We ran ωB97M-V//ωB97X-D3(BJ) on the gas-phase dissociation iPr⁺ → C3H6⁺ + H (parent molecule: isopropyl radical) (remark: not checked against measurements) and found that its dissociation energy at 0 K is 3.74 eV.

When the gas-phase dissociation Ir(C5Me5)(C2H4)⁺ → Ir(C2H4) + C5Me5⁺ is calculated with ωB97M-V//ωB97X-D3(BJ) (remark: not checked against measurements), the dissociation energy at 0 K is 4.72 eV.

We ran ωB97M-V//ωB97X-D3(BJ) on the gas-phase dissociation InHBr2⁺ → InHBr⁺ + Br (remark: not checked against measurements) and found that its dissociation energy at 0 K is 0.74 eV.

We ran ωB97M-V//ωB97X-D3(BJ) on O atom loss from gas-phase SbOCl⁻ to give SbCl⁻ (remark: not checked against measurements) and found that its dissociation energy at 0 K is 4.75 eV.